First-principles data

| compound | symmetry | method | remark | formation energy [eV/atom] |
|---|---|---|---|---|
| Hf3Ir6Zn2Ga | Immm | vdW-DF-cx | doubtful: it includes the strain energy of another functional's geometry | -0.76 |
| La2OsPd | Amm2, orthorhombic | r2SCAN+D3(BJ) | - | -0.34 |
| PdPt5Fe2 | I4/mmm, tetragonal | HSE | not the ground state | -0.45 |
| CuZnIn2 | P63/mmc, hexagonal | r2SCAN+SOC | - | 0.07 |
| HfSnPtSe5S | P1, triclinic | vdW-DF-cx | doubtful: it includes the strain energy of another functional's geometry | -0.66 |
| In3AlP2Sb2 | Pmm2, orthorhombic | GGA-PBEsol | - | -0.13 |
| RuPt | Pmma, orthorhombic | PET-OMat-S (machine-learned potential) | - | 0.10 |
| Al3GaSb3P | R3m, rhombohedral | PET-OMat-S (machine-learned potential) | - | -0.21 |
| Mo4SnPb3O16 | R3, rhombohedral | DFT-LDA | doubtful: it includes the strain energy of another functional's geometry | -1.86 |
| Ti3C2Si | P63/mmc, hexagonal | r²SCAN | - | -0.97 |
| SrZnSn | P63/mmc, hexagonal | r2SCAN+rVV10+SOC | - | -0.63 |
| Cu6TaVTe8 | P-4m2, tetragonal | r²SCAN | - | -0.32 |
| K2TiCl2I4 | C2/m, monoclinic | PET-OMat-S+D3(BJ) (machine-learned potential) | - | -1.60 |
| KTl3F4 | Pm, monoclinic | PET-MAD-S 1.6 (machine-learned potential) | - | -2.16 |
| Mg2Si2PSb3 | C2, monoclinic | mBEEF | - | -0.17 |
| Cd2SnGeAs4 | I-4 | GGA-PBEsol | - | -0.07 |
| Ca2Mg3InZn4 | C222, orthorhombic | r²SCAN | - | -0.23 |
| NaLi3Te2 | P-4m2, tetragonal | r²SCAN | - | -1.17 |
| TiGa | P4/mmm, tetragonal | r²SCAN | - | -0.08 |
| Mn2FeHf3Sb6 | P-31m, trigonal | HSE | - | -0.42 |
| TiW | Fd-3m, cubic | r2SCAN+SOC | - | -0.01 |
| NaKF2 | R-3m | RPA@r2SCAN | - | -2.91 |
| Mg3ScS4 | Cmmm, orthorhombic | PET-OMat-S (machine-learned potential) | - | -1.47 |
| CoZn | Pm-3m, cubic | LAK | - | 0.22 |
| KCsS | P63/mmc, hexagonal | MACE-MPA-0 (machine-learned potential) | - | -0.87 |
| Mg4IrRhSn2 | P-6m2, hexagonal | optB88-vdW | doubtful: it includes the strain energy of another functional's geometry | -0.33 |
| In5PAs3Sb | Imm2, orthorhombic | vdW-DF | doubtful: it includes the strain energy of another functional's geometry | -0.17 |
| Zr2GaP | Cmcm, orthorhombic | rev-vdW-DF2 | doubtful: it includes the strain energy of another functional's geometry | -1.06 |
| In3GaAlN5 | R3m, rhombohedral | vdW-DF3-opt2 | - | -0.36 |
| SrSn2S3 | I4/mmm, tetragonal | GGA-PBEsol | - | -1.02 |
| Zr2Ge | P4/nmm | r2SCAN+SOC | - | -0.74 |
| B4PAsSb2 | Pmm2, orthorhombic | GGA-PBEsol | - | 0.17 |